DFT results

crystal  space group  system  functional  result  lab value
face-centered cubic aluminum  -  -3.6% uniaxial strain along [111], other dimensions held  DFT-PBEsol  phonon-limited resistivity at 300 K 2.1 μΩ cm  unstrained Al (Fm-3m): resistivity = 2.82 μΩ cm (bulk)
Na2Ge2O5  C2/m  -  DFT-r2SCAN  hole mass (harmonic mean over directions) 2.748 m_e  -
Cd5SeTe4  R3m  -  PET-OMat-S (machine-learned potential)  lowest optical phonon at the zone centre (negative if imaginary) 21.02 cm⁻¹; mean lattice thermal conductivity at 300 K 3.986 W/(m K); lattice thermal conductivity across the c axis at 300 K 4.129 W/(m K); mean lattice thermal conductivity at 300 K with a single isotope of each element 4.038 W/(m K)  -
GaAlTeSSe  P1  -  DFT (LDA)  hole mass (harmonic mean over directions) 0.769 m_e; highest zone-centre vibration of the computed cell 474.5 cm⁻¹  -